Calculated properties

The nitrogen interstitial in cuprite (Cu₂O) (in the most stable geometry along its diffusion pathway) was studied in hybrid DFT (HSE06) (remark: a rival form or path lies close; the supercell may bias an open shell's anisotropy; not checked against measurements), where its algebraically smallest eigenvalue of P_ij, the elastic dipole tensor, in the +1 charge state with E_F at the valence-band edge (positive if the crystal expands) equals 1.2 eV, its P_2 (principal elastic dipole components ordered P_1 ≤ P_2 ≤ P_3, positive = expansive), q = +1, E_F = E_VBM equals 1.9 eV and its largest principal value of the elastic dipole tensor in charge state +1 with the Fermi level at the VBM (positive for lattice expansion) equals 4.1 eV.

A Si atom (bonded to 1 O at 1.61 Å and 2 N at 1.65 to 1.70 Å; 2.6 Å from the defect's centre; 0.6 Å into the amorphous Si2N2O from the interface) at an O vacancy (charge +2; 2.8 Å into the amorphous Si2N2O from the interface) in a stack of Si₂N₂O/Si(001) was studied in HSE06 ΔSCF (remark: atoms' shifts narrowly missed their lab check; one small model of the interface; the frozen core made Si's shifts 12% too large in test molecules), where its Si 2p core-level shift relative to the same atom in the defect-free structure equals 0.13 eV.